GaSe (Pnnm) by evGW@r²SCAN => calculated band gap E_g 2.01 eV [experiment: GaSe (layered): band gap 2.05 eV]